Computed values

| Formula | Space group | Method | Result |
|---|---|---|---|
| rhombohedral BaLa3(BO3)4 | R32, No. 155 | DFT (r2SCAN) | mean Bader charge (Ba) 1.67 e; mean Bader charge (La) 2.27 e; mean Bader charge (B) 2.41 e; mean Bader charge (O) -1.51 e |
| orthorhombic LaRhPdAu | Pmmm, No. 47 | DFT (r2SCAN) | mean Bader charge (La) 1.45 e; mean Bader charge (Rh) -0.49 e; mean Bader charge (Pd) -0.38 e; mean Bader charge (Au) -0.58 e |
| rhombohedral ordered AuIn0.5Al0.5 | R-3m, No. 166 | DFT (r2SCAN) | mean Bader charge (Au) -1.22 e; mean Bader charge (In) 0.50 e; mean Bader charge (Al) 1.94 e |
| FeCo5 | Cmmm | DFT (r2SCAN) | mean Bader charge (Fe) 0.27 e; mean Bader charge (Co) -0.05 e |
| triclinic HgBe2In2Cl6 | P-1, No. 2 | r2SCAN+rVV10 | mean Bader charge (Hg) 0.03 e; mean Bader charge (Be) 1.72 e; mean Bader charge (In) 0.78 e; mean Bader charge (Cl) -0.84 e |
| tetragonal LaMg4Ag5 | P4/mmm, No. 123 | DFT (r2SCAN) | mean Bader charge (La) 1.06 e; mean Bader charge (Mg) 1.54 e; mean Bader charge (Ag) -1.45 e |
| Rb2TlAlCl6 | P21/c | r2SCAN+rVV10 | mean Bader charge (Rb) 0.88 e; mean Bader charge (Tl) 0.75 e; mean Bader charge (Al) 2.47 e; mean Bader charge (Cl) -0.83 e |
| monoclinic barium tetrachloroaluminate (BaAl2Cl8) | P2/c, No. 13 | r2SCAN+rVV10 | mean Bader charge (Ba) 1.64 e; mean Bader charge (Al) 2.46 e; mean Bader charge (Cl) -0.82 e |